Simulation summary

| formula | symmetry | case | method | remark | result |
|---|---|---|---|---|---|
| Al3Ga2In3As8 | Cm | Ge dopant on an Al site (Ge_Al) (site 1 of 3), 1 in 9 | r²SCAN | - | calculated max. energy gap near EF 0.720 eV; calculated energy separation between the highest filled and lowest empty states 0.000 eV |
| CuCaF5 | C2/c | Na dopant on a Ca site (Na_Ca), 1 in 4 | r²SCAN | not the ground state | substitution energy 7.00 eV |